Calculated properties

Formula  Space group  Method  Remark  Result
AuAlSe<sub>2</sub>  P4<sub>2</sub>/m, tetragonal  r2SCAN  -  orientationally averaged effective hole mass (harmonic average) 0.714 m₀; isotropic shear modulus μ (Hill approximation) 7.35 GPa; Young's modulus (Voigt–Reuss–Hill average) 18.48 GPa; C11 16.44 GPa; C12 5.02 GPa
K<sub>2</sub>PdO<sub>3</sub>  C2/m, monoclinic  r2SCAN  doubtful  orientationally averaged effective hole mass (harmonic average) 1.902 m₀